{"formula": "Mg7H10F4", "sg": "C2/m", "xc": "DFT-HSE06", "optical permittivity ε_opt": 2.16, "min. optical phonon freq. (Γ point) [cm-1]": 46, "wavenumber of the highest vibrational mode at the Brillouin zone center with TO–LO splitting [cm-1]": 1251}